DFT results

compound  case  functional  remark  thermodynamically stable charge state for EF at the GaN valence band maximum [e]  stable charge state for the Fermi level at the GaN conduction band minimum [e]
dangling bond on an N atom bonded to two Si, near Si₃N₄/polar-GaN interfaces  GaN(0001̄)/a-Si₃N₄, N face, interface 2, distance 2.5 Å into a-Si₃N₄  TASK  one site in one model; shallow levels aren't counted  1  -1
Ge on Ga's site with added H near the interface of Al2O3 on GaN(0001)  3.5 Å deep in GaN, interface 1, Ga-face (0001) GaN/Al₂O₃  r²SCAN  one site in one model; shallow levels aren't counted; the passivant doesn't stay bonded at the defect; its depth differs with its charge  2  0.00